Simulation summary

At the r2SCAN meta-GGA level, Zr2NbC (C2/m) shows a shear modulus of 48 GPa and a Young's modulus of 129 GPa.
At the r2SCAN meta-GGA level, NbTeSe (P63mc, No. 186) shows a ratio of the second-greatest to the greatest of the three principal plasma energies of 1, a share of sunlight that a flat surface absorbs of 64 %, a transmittance of daylight through a film 10 nm thick of 36 %, a plasmonic quality −ε1/ε2 at 633 nm of 0.00, a reflectance at 633 nm of 36 % and a contrast of the reflectance between polarisations at 633 nm of 7 points.
According to r2SCAN meta-GGA, BeK2Se2 (Ibam, No. 72) has a net moment of 0.00 μB/atom.
According to r2SCAN meta-GGA, a Hf5Ge3(0001) slab (P63/mcm, No. 193) has a work function of 3.45 eV.